{"formula": "amorphous phase of InGaZnO4 (270 K/ps quench)", "case": "O atom (bonded to 1 In, 1 Ga and 1 Zn; 3.24 Å from the defect) at interstitial H (charge -1; as H on metal; nearest metals Zn at 1.7 Å, In at 2.0 Å, Zn at 2.1 Å, Ga at 2.7 Å and Ga at 3.4 Å)", "xc": "r2SCAN meta-GGA", "remark": "not checked against measurements; a learned potential made the glass; usually not the lowest form at this charge; without the cell's charged background, about 0.2 eV higher per unit of positive charge; with the core hole its sign may differ", "O 1s binding energy shift in the initial-state approximation, relative to the O mean in the pristine film [eV]": -0.53, "initial-state chemical shift of the O 1s XPS binding energy from the same atom's defect-free value [eV]": -0.23}